First-principles data

At the r2SCAN+U level, orthorhombic Na2CoO3 (Fddd, #70) shows a magnetization M of 0.00 Bohr magnetons per atom.